DFT results

Cs₃MnCl₅ (space group I4/mcm)
functional: HISS
elastic tensor component C44: 9.30 GPa
maximum local spin moment: 4.507 Bohr magnetons
Poisson's ratio (Voigt–Reuss–Hill average): 0.261
isotropic aggregate VP: 2.518 km/s
speed of sound (shear waves, polycrystal): 1.433 km/s
ΘD (elastic): 143.9 K

TaMoSi₃C₅ (space group P3m1)
functional: PET-OMat-S (machine-learned potential)
elastic tensor component C44: 29.48 GPa
Poisson's ratio (Voigt–Reuss–Hill average): 0.342
isotropic aggregate VP: 6.969 km/s
speed of sound (shear waves, polycrystal): 3.412 km/s
ΘD (elastic): 502.4 K

TaW₇ (space group I4/mmm)
functional: PET-MAD-S 1.6 (machine-learned potential)
elastic tensor component C44: 118.1 GPa
Poisson's ratio (Voigt–Reuss–Hill average): 0.273
isotropic aggregate VP: 4.482 km/s
speed of sound (shear waves, polycrystal): 2.504 km/s
ΘD (elastic): 328.2 K

PdCu₂In₂ (space group R3̄m)
functional: PET-OMat-S (machine-learned potential)
elastic tensor component C44: 16.08 GPa
Poisson's ratio (Voigt–Reuss–Hill average): 0.408
isotropic aggregate VP: 3.687 km/s
speed of sound (shear waves, polycrystal): 1.456 km/s
ΘD (elastic): 192.2 K

nickel hexachlorostannate (NiSnCl₆) (space group R3̄)
functional: SevenNet-0 (machine-learned potential)
elastic tensor component C44: 23.45 GPa
Poisson's ratio (Voigt–Reuss–Hill average): 0.149
isotropic aggregate VP: 3.660 km/s
speed of sound (shear waves, polycrystal): 2.351 km/s
ΘD (elastic): 266.7 K

CoNiAl (space group P3m1)
functional: r²SCAN
remark: doubtful
elastic tensor component C44: 73.96 GPa
Poisson's ratio (Voigt–Reuss–Hill average): 0.294
isotropic aggregate VP: 6.198 km/s
speed of sound (shear waves, polycrystal): 3.349 km/s
ΘD (elastic): 486.3 K

V₂Au₃ (space group I4/mmm)
functional: PET-MAD-S 1.6 (machine-learned potential)
elastic tensor component C44: 57.77 GPa
Poisson's ratio (Voigt–Reuss–Hill average): 0.342
isotropic aggregate VP: 3.998 km/s
speed of sound (shear waves, polycrystal): 1.959 km/s
ΘD (elastic): 261.5 K

NbMnGaC (space group P6̄m2)
functional: MACE-MPA-0 (machine-learned potential)
elastic tensor component C44: 103.3 GPa
Poisson's ratio (Voigt–Reuss–Hill average): 0.283
isotropic aggregate VP: 6.311 km/s
speed of sound (shear waves, polycrystal): 3.471 km/s
ΘD (elastic): 494.8 K

Y₈GaSb₃Te₄ (space group R3̄m)
functional: MACE-MPA-0 (machine-learned potential)
elastic tensor component C44: 45.75 GPa
Poisson's ratio (Voigt–Reuss–Hill average): 0.253
isotropic aggregate VP: 4.111 km/s
speed of sound (shear waves, polycrystal): 2.365 km/s
ΘD (elastic): 253.0 K

Sr₂Ca₂PBiO (space group I4mm)
functional: SevenNet-0+D3(BJ) (machine-learned potential)
elastic tensor component C44: 17.45 GPa
Poisson's ratio (Voigt–Reuss–Hill average): 0.305
isotropic aggregate VP: 4.066 km/s
speed of sound (shear waves, polycrystal): 2.153 km/s
ΘD (elastic): 242.3 K

In2Al5P3Bi4 (space group R3m)
functional: PET-OMat-S (machine-learned potential)
elastic tensor component C44: 20.45 GPa
Poisson's ratio (Voigt–Reuss–Hill average): 0.293
isotropic aggregate VP: 3.779 km/s
speed of sound (shear waves, polycrystal): 2.044 km/s
ΘD (elastic): 220.4 K

Nb₄W₂Mo₃ (space group P3̄m1)
functional: PET-OMat-S (machine-learned potential)
elastic tensor component C44: 86.53 GPa
Poisson's ratio (Voigt–Reuss–Hill average): 0.355
isotropic aggregate VP: 5.341 km/s
speed of sound (shear waves, polycrystal): 2.532 km/s
ΘD (elastic): 330.5 K

ZrCuSi (space group P63/mmc)
functional: SevenNet-0 (machine-learned potential)
elastic tensor component C44: 51.46 GPa
Poisson's ratio (Voigt–Reuss–Hill average): 0.341
isotropic aggregate VP: 5.398 km/s
speed of sound (shear waves, polycrystal): 2.650 km/s
ΘD (elastic): 350.9 K

Y2Pt4PbGa (space group P-3m1)
functional: PET-OMat-S (machine-learned potential)
elastic tensor component C44: 42.95 GPa
Poisson's ratio (Voigt–Reuss–Hill average): 0.369
isotropic aggregate VP: 3.513 km/s
speed of sound (shear waves, polycrystal): 1.603 km/s
ΘD (elastic): 196.8 K

IrPt (space group I41/amd)
functional: SevenNet-0 (machine-learned potential)
elastic tensor component C44: 85.14 GPa
Poisson's ratio (Voigt–Reuss–Hill average): 0.410
isotropic aggregate VP: 4.061 km/s
speed of sound (shear waves, polycrystal): 1.584 km/s
ΘD (elastic): 215.8 K

TlBiSTe (space group R3m)
functional: SevenNet-0 (machine-learned potential)
elastic tensor component C44: 12.45 GPa
Poisson's ratio (Voigt–Reuss–Hill average): 0.322
isotropic aggregate VP: 2.392 km/s
speed of sound (shear waves, polycrystal): 1.225 km/s
ΘD (elastic): 128.3 K

PbAl₂S₄ (space group I422)
functional: PET-MAD-S 1.6 (machine-learned potential)
elastic tensor component C44: 25.25 GPa
Poisson's ratio (Voigt–Reuss–Hill average): 0.265
isotropic aggregate VP: 4.363 km/s
speed of sound (shear waves, polycrystal): 2.467 km/s
ΘD (elastic): 286.3 K

Y6Sc2CN (space group P4/mmm)
functional: SevenNet-0 (machine-learned potential)
elastic tensor component C44: 16.83 GPa
Poisson's ratio (Voigt–Reuss–Hill average): 0.335
isotropic aggregate VP: 4.694 km/s
speed of sound (shear waves, polycrystal): 2.338 km/s
ΘD (elastic): 269.1 K

potassium oxide (K₂O) (space group R3̄m)
functional: MACE-MPA-0+D3(BJ) (machine-learned potential)
elastic tensor component C44: 6.51 GPa
Poisson's ratio (Voigt–Reuss–Hill average): 0.381
isotropic aggregate VP: 3.667 km/s
speed of sound (shear waves, polycrystal): 1.609 km/s
ΘD (elastic): 192.2 K

Cd₅ZnS₅Te (space group P3m1)
functional: MACE-MPA-0 (machine-learned potential)
elastic tensor component C44: 12.74 GPa
Poisson's ratio (Voigt–Reuss–Hill average): 0.360
isotropic aggregate VP: 3.735 km/s
speed of sound (shear waves, polycrystal): 1.746 km/s
ΘD (elastic): 195.6 K

silver gallium selenide (AgGaSe₂) (space group P4̄m2)
functional: PET-OMat-S (machine-learned potential)
elastic tensor component C44: 24.46 GPa
Poisson's ratio (Voigt–Reuss–Hill average): 0.339
isotropic aggregate VP: 3.695 km/s
speed of sound (shear waves, polycrystal): 1.824 km/s
ΘD (elastic): 206.4 K
lab value: AgGaSe2 (chalcopyrite, I-42d): Debye temperature 156 K

cesium hexafluorouranate(V) (CsUF₆) (space group R3̄)
functional: SOGGA
elastic tensor component C44: 3.15 GPa
maximum local spin moment: 1.069 Bohr magnetons
Poisson's ratio (Voigt–Reuss–Hill average): 0.258
isotropic aggregate VP: 1.916 km/s
speed of sound (shear waves, polycrystal): 1.094 km/s
ΘD (elastic): 134.7 K

Al₂Ga₂Sb₃As (space group P3m1)
functional: PET-OMat-S (machine-learned potential)
elastic tensor component C44: 24.76 GPa
Poisson's ratio (Voigt–Reuss–Hill average): 0.251
HV (empirical estimate): 4.444 GPa
isotropic aggregate VP: 4.370 km/s
speed of sound (shear waves, polycrystal): 2.521 km/s
ΘD (elastic): 273.1 K

CaNi₂GeSi (space group P4/nmm)
functional: MACE-MPA-0 (machine-learned potential)
elastic tensor component C44: 47.27 GPa
Poisson's ratio (Voigt–Reuss–Hill average): 0.314
isotropic aggregate VP: 5.406 km/s
speed of sound (shear waves, polycrystal): 2.818 km/s
ΘD (elastic): 373.0 K